| crystal | symmetry | experiment | theory | result |
|---|---|---|---|---|
| Ni3In2Bi5 | P-3m1 | - | r2SCAN+rVV10 | mass density 10.02 g/cm^3; formation energy ΔEcp relative to the most competing phases 50 meV atom⁻¹; E_coh 3.31 eV per atom; DOS at the Fermi level 0.36 per eV per atom |
| Fe7Nb2Hf4 | R-3m, no. 166 | - | r2SCAN | mass density 10.78 g/cm^3; formation energy ΔEcp relative to the most competing phases 61 meV atom⁻¹; E_coh 5.61 eV per atom; DOS at the Fermi level 0.56 per eV per atom |
| vanadium dioxide(M1) | P21/c, no. 14 | density = 4.65 g/cm³ (specific gravity) | r2SCAN+U | mass density 4.64 g/cm^3; formation energy ΔEcp relative to the most competing phases 9 meV atom⁻¹ |
| Ga2O2(SeO3) | P-1 | - | r2SCAN+rVV10 | mass density 5.18 g/cm^3; formation energy ΔEcp relative to the most competing phases 11 meV atom⁻¹; E_coh 4.50 eV per atom |
| cobalt dibromide (CoBr2) | I-42d, no. 122 | CoBr2 (P-3m1): cohesive energy = 2.99 eV per atom (heats of formation); CoBr2 (hexagonal, P-3m1): density = 4.91 g/cm³ (298 K) | r2SCAN+rVV10 | mass density 4.34 g/cm^3; formation energy ΔEcp relative to the most competing phases 32 meV atom⁻¹; E_coh 3.25 eV per atom |
| PdSi6 | P21/m, no. 11 | - | r2SCAN | mass density 3.45 g/cm^3; formation energy ΔEcp relative to the most competing phases 53 meV atom⁻¹; E_coh 4.68 eV per atom; DOS at the Fermi level 0.09 per eV per atom |
| Ag3BaP | P63/mmc, no. 194 | - | r2SCAN | mass density 6.62 g/cm^3; formation energy ΔEcp relative to the most competing phases 335 meV atom⁻¹; E_coh 3.00 eV per atom; DOS at the Fermi level 0.59 per eV per atom |
| IrO3F | P21/c, no. 14 | - | r2SCAN+rVV10 | mass density 7.31 g/cm^3; formation energy ΔEcp relative to the most competing phases 28 meV atom⁻¹; E_coh 4.27 eV per atom; DOS at the Fermi level 0.43 per eV per atom |
| BiNi2Fe | I4/mmm, no. 139 | - | r2SCAN+rVV10 | mass density 9.83 g/cm^3; formation energy ΔEcp relative to the most competing phases 183 meV atom⁻¹; E_coh 4.23 eV per atom; DOS at the Fermi level 0.42 per eV per atom |
| La2YRhO6 | P21/c | - | r2SCAN+rVV10 | mass density 7.11 g/cm^3; formation energy ΔEcp relative to the most competing phases 17 meV atom⁻¹; E_coh 6.69 eV per atom |
| Sn2ZnCuCa2 | P3m1, no. 156 | - | r2SCAN | mass density 5.34 g/cm^3; formation energy ΔEcp relative to the most competing phases 27 meV atom⁻¹; E_coh 3.19 eV per atom; DOS at the Fermi level 0.34 per eV per atom |
| ScGeNbO6 | P-31m, no. 162 | - | r2SCAN | mass density 5.25 g/cm^3; formation energy ΔEcp relative to the most competing phases 117 meV atom⁻¹; E_coh 6.22 eV per atom |
| FeGa2Al6 | P-62m | - | r2SCAN | mass density 4.27 g/cm^3; formation energy ΔEcp relative to the most competing phases 57 meV atom⁻¹; E_coh 3.59 eV per atom; DOS at the Fermi level 0.23 per eV per atom |
| Li2NiMn2AlO8 | C2/m | - | r2SCAN+U | mass density 4.25 g/cm^3; formation energy ΔEcp relative to the most competing phases 3 meV atom⁻¹ |
| BiCs5H2 | Cmmm, no. 65 | - | r2SCAN+rVV10 | mass density 4.38 g/cm^3; formation energy ΔEcp relative to the most competing phases 11 meV atom⁻¹; E_coh 1.80 eV per atom |
| Ru5Co | P-6m2, no. 187 | - | r2SCAN | mass density 11.90 g/cm^3; formation energy ΔEcp relative to the most competing phases 75 meV atom⁻¹; E_coh 5.96 eV per atom; DOS at the Fermi level 0.80 per eV per atom |